First-principles data

Crystal; System; Functional; Remark; Result
dissociation of adsorbed MoO2Cl2 into adsorbed MoOCl2 and O on H-precovered Mo(321) (10.8 H atoms per nm²); 1.11 nm² cell; rev-vdW-DF2; "this method missed its lab check on clean surfaces' barriers; a pose with a barely broken bond is lower; an adsorbed state may be short-lived; it may split as it lands; the layer rearranges into a higher form than its reference, and a lower one may exist"; activation energy from the adsorbed reactant 0.47 eV
the reaction CH2C(O)CHC(CH2)O* → CH2C(O)CHC(CH)O* + H* on Ru(0001) precovered with 3.9 O per nm²; 1.02 nm² cell; r2SCAN+rVV10//rev-vdW-DF2; "the same calculation in rev-vdW-DF2 missed its lab check on clean surfaces' barriers; the layer rearranges into a higher form than its reference, and a lower one may exist"; "activation energy from the adsorbed reactant 1.35 eV; reverse barrier referenced to the products adsorbed separately 0.31 eV; transition-state destabilization relative to the clean surface, both energies referenced to the gas (positive = less stable) 0.88 eV"
CH4* → CH3* + H* on Rh(111) precovered with 4.0 CH/nm²; 1.01 nm² cell; optB88-vdW//rev-vdW-DF2; the same calculation in rev-vdW-DF2 missed its lab check on clean surfaces' barriers; "activation energy from the adsorbed reactant 0.73 eV; reverse barrier referenced to the products adsorbed separately 0.54 eV; transition-state energy referenced to the vapor-phase reactant 0.50 eV; transition-state destabilization relative to the clean surface, both energies referenced to the gas (positive = less stable) -0.02 eV"